DFT results

* Na2AgF3 (space group #71): r2SCAN (remark: without LO-TO splitting) highest zone-center phonon frequency 304 cm⁻¹
* cubic Laves phase TiCr2: HSE12 (remark: without LO-TO splitting) highest zone-center phonon frequency 409 cm⁻¹
* AuPS2 (space group #6): rVV10 (remark: without LO-TO splitting) highest zone-center phonon frequency 553 cm⁻¹
* Y2LuFeO (space group #123), at 15 GPa: r2SCAN (remark: without LO-TO splitting) highest zone-center phonon frequency 531 cm⁻¹
* MoCu5 (space group Cmmm), on the lattice of MoNi5: EAM (force field) (remark: without LO-TO splitting) highest zone-center phonon frequency 316 cm⁻¹
* zinc iodide (space group #164): LDA (remark: without LO-TO splitting) highest zone-center phonon frequency 164 cm⁻¹
* ordered Mg0.25Cd0.75S0.5Se0.5 (space group #160): PET-OMAD-S (machine-learned potential) (remark: without LO-TO splitting) highest zone-center phonon frequency 354 cm⁻¹
* TaVAl2 (space group #123): MACE-MPA-0 (machine-learned potential) (remark: without LO-TO splitting) highest zone-center phonon frequency 297 cm⁻¹